Formula  Space group  Theory  Remark  Enthalpy of mixing ΔH_mix from the Pm-3m end members Co3InN and Co3InC [meV atom⁻¹]
cubic Co6In2CN  Fm-3m  DFT-r2SCAN  doubtful: the cells may be in different spin or electronic states, so their differences needn't come from the stated change  -33.65